Computed values

* rearranged form of amorphous HfO2 with F, then modified (O replaced by 2 F: 1.7 per nm²), recoil ejection of HfF from the surface, kick along the outward normal to the group HfF as a whole, which has 1 Hf-O and 6 Hf-F bonds to the surface and whose Hf lies 1.76 Å below the highest atom, 1.19 nm² cell at 0 K: r²SCAN molecular dynamics (remark: not checked against measurements; a learned potential made the glass) estimated residual outward kinetic energy of HfF5 after escape, for a recoil energy of 18.57 eV 2.92 eV, estimated residual outward kinetic energy of HfF4 after escape, for a recoil energy of 30.95 eV 13.83 eV